DFT results

hybrid DFT (HSE06) run on monoclinic ZrO2 (space group P21/c), N on O's site next to Ti on Zr's site, charge +2, spin 1/2, on the O site with 3 Zr at a mean 2.09 Å, about C1 symmetry, nucleus: Zr with 7 O at 2.07 to 2.28 Å, 3.12 Å from the atom with the most spin (remark: hardly checked against measurements for such a metal; the isotropic part lacks core polarization) finished: ⁹¹Zr dipolar hyperfine term T (A∥ = a_iso + 2T) = -1.98 MHz
hybrid DFT (HSE06) run on HfZrO4 (space group Pc, No. 7), F-Y pair (F_O–Y_Hf), polar orthorhombic phase, Hf and Zr in alternate (001) planes, charge +1, spin 1/2, on the O site with 2 Hf and 1 Zr at a mean 2.11 Å, about C1 symmetry, nucleus: Zr with 7 O at 2.05 to 2.24 Å, 2.17 Å from the atom with the most spin (remark: a lower, rearranged state exists; the isotropic part lacks core polarization) finished: ⁹¹Zr dipolar hyperfine term T (A∥ = a_iso + 2T) = -0.62 MHz